At the optB88-vdW level, a neutral Mg-on-Sn antisite (site 1 of 2) in Mg5AgSn4 (space group P4/mmm) (40-atom cell) shows a near-Fermi-level density of states (DOS, window half-width ≈ 0.4 eV) of 0.400 states/eV per atom.

At the r2SCAN+rVV10 level, a (112̄0)-oriented surface of cesium sodium manganese hydride (Cs₂NaMnH₆) (space group P3̄m1) (9.3 Å thick film) shows a max. atomic spin moment m_s of 1.726 μB.

According to GAM, intermetallic Ca₄MgAu (space group F4̄3m) has a near-Fermi-level density of states (DOS, window half-width ≈ 0.4 eV) of 0.885 states/eV per atom.

At the r²SCAN level, intermetallic Au₂Ag₄InSn₃ (space group Amm2) shows a volume of 21.2 Å³/atom.

According to HSE06, neutral antisite nitrogen on the carbon sublattice (site 2 of 2) in Tl₂CN₂ (space group P1̄) (supercell of 30 atoms) has a calculated widest DOS gap near the Fermi level E_F of 2.135 eV and a calculated energy separation between the highest filled and lowest empty states of 0.000 eV.

According to r²SCAN, Pb substituting for Ca in CaYSc2Se4 (space group P2/m) (1 in 4) has a near-Fermi-level density of states (DOS, window half-width ≈ 0.4 eV) of 0.535 states/eV per atom.

At the EAM (force field) level, an intermetallic MgPdAu₆(100) slab (space group I4/mmm) (8.0 Å thick film) shows a surface energy σ of 0.96 J m-2.

At the r²SCAN level, intermetallic Ti₆V₆CrCu₂ (space group Fmmm) shows a mass density of 5.987 g/cc, a ⟨d_NN⟩ of 2.575 Å, a unit cell dimension a of 4.330 Å, a cell length b of 12.99 Å, a unit cell dimension c of 15.23 Å and a mean bond length at the Cu site for 8-fold coordination of 2.659 Å.

At the r²SCAN level, an intermetallic CaMgAuAl(100) slab (space group C2/m) (10.3 Å thick film) (remark: doubtful) shows a near-Fermi-level density of states (DOS, window half-width ≈ 0.2 eV) of 0.376 states/eV per atom.

According to r2SCAN+rVV10, indium nickel selenide (In₇NiSe₈) (space group Cm) (long dopant–dopant distance) (remark: doubtful: the cells may differ in a second way, such as a distortion that only some of them made, so their differences needn't come from the stated change) has an E_int of the pair (< 0 for attraction) of -0.431 eV.

At the SevenNet-0 (machine-learned potential) level, a neutral O vacancy (site 3 of 4) in CdZn3O4 (space group P21) (32-atom cell, from the pure elements) shows a formation enthalpy of 3.13 eV.

At the HSE06 level, Ni substituting for Co (6-fold site) in Hf4Co7Ge6 (space group Im-3m) (14.3% Ni) shows a near-Fermi-level density of states (DOS, window half-width ≈ 0.4 eV) of 0.406 states/eV per atom.

According to HSE06, lead incorporated on the silver sublattice (site 1 of 2) in Ag₃PSe₄ (space group I4̄2m) (1 in every 12 substituted) (remark: doubtful: it includes the strain energy of another functional's geometry) has a substitution energy E_sub of 0.72 eV.

According to HSE06+D3(BJ), Hf2ZrS4Se2 (space group P-3m1) has a calculated widest DOS gap near the Fermi level E_F of 0.775 eV and a calculated energy separation between the highest filled and lowest empty states of 0.775 eV.

At the mBEEF level, lead mercury telluride (Pb₅HgTe₆) (space group C2/m) shows a calculated energy separation between the highest filled and lowest empty states of 0.000 eV.

According to HSE12, a (010)-oriented surface of cesium rubidium palladium selenide (CsRbPdSe₂) (space group Imm2) (15.2 Å thick film) has a calculated bandgap of 1.71 eV.

At the r²SCAN level, an intermetallic CaLa₂Cu₃(110) slab (space group P4/mmm) (10.0 Å thick film) shows a ⟨d_NN⟩ of 2.899 Å, a film thickness (nucleus to nucleus) of 8.025 Å and a minimum atomic pair distance r_min of 2.858 Å.

According to r²SCAN, an intermetallic WNi₂(101̄0) slab (space group P6/mmm) (7.0 Å thick film) has a surface energy σ of 2.96 J m-2.

According to HSE06, CdSnAsSb (space group I2₁2₁2₁) has a calculated energy separation between the highest filled and lowest empty states of 0.045 eV.

At the HSE06 level, a neutral sulfur self-interstitial in Cu₅Si₂S₇ (space group C2) (relative to the pure elements, supercell of 28 atoms) (remark: doubtful: it includes the strain energy of another functional's geometry) shows a formation enthalpy of 2.35 eV.

At the r2SCAN+D3(BJ)-ATM level, a (100)-oriented surface of cesium vanadium fluoride (Cs₂VF₄) (space group I4/mmm) (8.5 Å thick film) (remark: not the ground state) shows a magnetic moment of 0.43 Bohr magnetons per atom.

At the HSE06 level, gallium aluminum telluride (Ga₂AlTe₄) (space group I4̄2m) shows a calculated bandgap of 0.00 eV.

According to r²SCAN, a neutral zinc-site vacancy in barium calcium zinc telluride (BaCaZnTe₃) (space group Cmcm) (supercell of 36 atoms) (remark: doubtful: the moment doesn't fit the electron count, so bands are partly filled on this k-mesh) has a calculated widest DOS gap near the Fermi level E_F of 1.380 eV and a calculated energy separation between the highest filled and lowest empty states of 0.000 eV.

At the HSE06 level, an intermetallic NbNi₈(100) slab (space group I4/mmm) (3.7 Å thick film) (remark: doubtful: it includes the strain energy of another functional's geometry) shows a surface energy σ of 1.71 J m-2.

According to r2SCAN+D3(BJ), Ga substituting for Sn (site 2 of 2) in ZrNbSn2S8 (space group Pm) (1 in 8) has a unit cell dimension a of 6.422 Å, a cell length b of 3.603 Å, a unit cell dimension c of 11.66 Å and a volume change per atom of -0.771 %.

According to MS1, the (11-20) surface of Mg2Zn3S3Te2 (space group R3m) (4.1 Å film) (remark: doubtful: it includes the strain energy of another functional's geometry) has a surface energy σ of 0.30 J m-2.

According to r²SCAN, intermetallic Ca₂RhAl₃ (space group P6₃/mmc) has a near-Fermi-level density of states (DOS, window half-width ≈ 0.4 eV) of 0.463 states/eV per atom.

According to HSE06, CoIr₃Sb₄P₄ (space group P1) has a mass density of 9.707 g/cc, a ⟨d_NN⟩ of 2.378 Å, a unit cell dimension a of 6.111 Å, a cell length b of 6.153 Å, a unit cell dimension c of 6.173 Å and a mean bond length at the Ir site for 7-fold coordination of 2.533 Å.

At the r²SCAN level, the (100) surface of Si2GeSn (space group Ama2) (6.0 Å film, hydrogen-capped) shows an electron affinity of 3.36 eV.

At the GGA-PBEsol level, neutral antisite tin on the lead sublattice (site 2 of 4) in Pb₂SnS₂Te (space group P3m1) (supercell of 36 atoms) shows a calculated energy separation between the highest filled and lowest empty states of 0.153 eV.

At the MS1 level, an intermetallic SrCa₂Au₃(110) slab (space group P4/mmm) (12.9 Å thick film) (remark: doubtful: it includes the strain energy of another functional's geometry) shows a surface energy σ of 0.63 J m-2.

At the r²SCAN level, YNiZn3 (space group P21/m) shows a near-Fermi-level density of states (DOS, window half-width ≈ 0.2 eV) of 0.596 states/eV per atom, an arithmetic mean of the Voigt and Reuss shear moduli of 28.93 GPa, a VRH Young's modulus of 78.30 GPa, a Poisson's ratio (Voigt–Reuss–Hill average) of 0.353, a polycrystalline longitudinal sound velocity of 4.318 km/s and a polycrystalline shear wave velocity of 2.058 km/s.